DFT results

## unsaturated bond on a Si atom bonded to three O atoms, close to the interface of SiO$_2$ on Si$_{0.5}$Ge$_{0.5}$(001) strained to match Si, 3.6 Å into the amorphous SiO2 from interface 2, total charge 0, reaction: Si-H + HCl → Si-Cl + H2
r2SCAN+rVV10 results
remark: one path at one site in one model; not checked against measurements
initial-state energy relative to the isolated neutral passivated site and gas-phase HCl: -0.33 eV
TS energy vs. isolated neutral passivated site + HCl(g): 1.24 eV
E(separated products) − E(separated reactants): -1.03 eV

## unsaturated bond on a Si atom bonded to three O atoms, close to the interface of SiO$_2$ on Si(110), 4.3 Å into the amorphous SiO2 from interface 2, total charge 0, reaction: Si-H + HCl → Si-Cl + H2
HISS results
remark: one path at one site in one model; the reactants have a lower arrangement; not checked against measurements
initial-state energy relative to the isolated neutral passivated site and gas-phase HCl: 1.15 eV

## unsaturated bond on a Ge atom bonded to three O atoms, close to the interface of GeO$_2$ on Ge(001), 3.7 Å into the amorphous GeO2 from interface 2, total charge 0, reaction: Ge-H + HCl → Ge-Cl + H2
r2SCAN+rVV10 results
remark: one path at one site in one model; an end point may not be fully relaxed; the reactants have a lower arrangement; not checked against measurements
initial-state energy relative to the isolated neutral passivated site and gas-phase HCl: -0.43 eV